Crystal; Symmetry; System; Theory; Shear modulus [GPa]; Young's modulus [GPa]; experimental value
orthorhombic Al2MgO4; No. 51; -; r²SCAN; 120; 298; Al2MgO4 (spinel, Fd-3m): shear modulus 110 GPa (298 K), Young's modulus 275 GPa
tetragonal SrLi2SiO4; No. 121; -; r²SCAN; 56; 142; -
monoclinic CuY2LiGe2; No. 11; -; r²SCAN; 50; 123; -
monoclinic BiTlS2; No. 15; -; r2SCAN+rVV10; 14; 35; -
hexagonal CrTiP; No. 189; -; r²SCAN; 132.9; 329; -
CaAgBi; P63mc; -; r²SCAN; 26; 67; -
trigonal Cd2BaP2; No. 164; -; r2SCAN+rVV10; 36; 89; -
orthorhombic Ga2NiCoZrSc; No. 31; no spin; GGA-PBE; 34; 92; -